Computed values

When a neutral missing Pb atom (VPb) (site 5 of 5) in Pb5S5SeSn [Pm, No. 6] (24-atom simulation cell, with respect to the elemental phases) is calculated with LDA (remark: doubtful: it includes the strain energy of another functional's geometry), the defect formation enthalpy ΔHf is 2.3 eV. We ran PBEsol on a neutral missing Ir atom (VIr) in CrIr3 [P63/mmc, No. 194] (24 atoms per supercell) and found that its DOS near EF (about ±0.4 eV) is 0.843 states/eV per atom, its spin polarization P close to the Fermi level is 17.26 %, its total spin magnetic moment of the cell is 2.656 μ_B and its maximum site-projected spin moment is 0.739 μ_B.